Hf4ZrN4 [I4/m], neutral N vacancy, 36-atom cell, from the pure elements / MACE-MPA-0 (machine-learned potential) / formation enthalpy 3.7 eV
rhombohedral Cl6LuNa3 [R3], neutral Na vacancy defect (VNa) (site 3 of 3), 30-atom supercell, elemental reference states / r²SCAN / formation enthalpy 5.6 eV
GaAl2N3 [C2/m], neutral Ga-on-Al antisite (site 1 of 2), 48-atom cell, from the pure elements / HSE / formation enthalpy 2.7 eV
cubic Nb3Ru [Pm-3n], neutral Ru vacancy defect (VRu), 32-atom simulation cell, Ru-rich chemical potentials / r²SCAN / formation enthalpy 4.5 eV
Ti3TaN [Pm-3m], neutral Ti vacancy, 40-atom cell, from the pure elements / WC (remark: doubtful: it includes the strain energy of another functional's geometry) / formation enthalpy 4.5 eV
triclinic Ag2BiF8Sr [P-1], neutral F vacancy defect (VF) (next to 1 Ag), 36-atom supercell, elemental reference states / HSE (remark: doubtful: it includes the strain energy of another functional's geometry) / formation enthalpy 0.8 eV
YNi4Cu8 [C2/m], neutral Cu vacancy (10-fold site), 26-atom cell, from the pure elements / DFT-LDA (remark: doubtful: it includes the strain energy of another functional's geometry) / formation enthalpy 1.6 eV
Ti2Ga [I4/mmm], neutral Ga-on-Ti antisite, 27-atom cell, Ga-rich / GGA-PBEsol / formation enthalpy -0.7 eV
trigonal S3Se2TeZn6 [P3m1], neutral O interstitial defect (O_i), 36-atom supercell, elemental reference states / BEEF-vdW (remark: doubtful: it includes the strain energy of another functional's geometry) / formation enthalpy -0.1 eV
La2Y3ScTe6 [P-1], neutral La-on-Y antisite (site 1 of 2), 36-atom cell, from the pure elements / MACE-MPA-0 (machine-learned potential) / formation enthalpy -0.6 eV
tetragonal Bi2Pd4Sr [I4/mcm], neutral Bi-on-Pd antisite (BiPd), 28-atom supercell, elemental reference states / r²SCAN / formation enthalpy 1.3 eV
tetragonal Al2BaGa2Sr [P4mm], neutral H interstitial defect (H_i), 24-atom supercell, elemental reference states / DFT-LDA (remark: doubtful: it includes the strain energy of another functional's geometry) / formation enthalpy -0.6 eV